Computed values

W3MoS8 (Imm2), 2 GPa | GFN1-xTB (tight binding) (remark: doubtful) | mean electron effective mass 1.01 m_e
Hf2ZrTaW4Si4 (Amm2) | DFT-r2SCAN | lattice constant a 8.843 Å | lattice constant b 5.084 Å | lattice constant c 8.482 Å | density 12.86 g/cm³ | mean distance to the nearest neighbour 2.589 Å
Mn3Co2 (C2/c) | DFT-PBEsol | bulk modulus 309 GPa
B5PN2Sb2 (Imm2) | HSE03 | computed band gap 0.00 eV
Ti5Pt3Ni2Ge5 (C2) | DFT-HSE06 | computed smallest direct gap 1.273 eV
monoclinic InNbO4, (001)-plane biaxial strain: +1% | PET-MAD-S 1.6 (machine-learned potential) | energy relative to the unstrained cell 1.985 meV/atom | mean in-plane stress, positive in tension 2.605 GPa
XeC2O4F2 (C2/m) | rVV10 | lattice constant a 6.257 Å | lattice constant b 10.04 Å | lattice constant c 4.815 Å | density 2.827 g/cm³ | mean distance to the nearest neighbour 1.468 Å | β of the conventional cell 91.79 °
W3Se4 (P63/m) | GFN1-xTB (tight binding) (remark: doubtful: it relaxed to a cell whose proportions differ from the given one's by over 8%) | elastic constant C33 196.1 GPa | elastic constant C44 44.84 GPa | Poisson's ratio (Hill average) 0.250 | longitudinal speed of sound in a polycrystal 3.505 km/s | transverse speed of sound in a polycrystal 2.024 km/s | elastic Debye temperature 240.7 K